At the r²SCAN level, CdMgCl4 [C2/m] shows a mean electron mass of 0.47 electron masses.
According to LDA, a neutral Ti-site vacancy (VTi) (site 1 of 2) in MoTi4N5 [C2/m] (30-atom simulation cell) has a density of states within about 0.4 eV of the Fermi level of 0.348 states/eV per atom.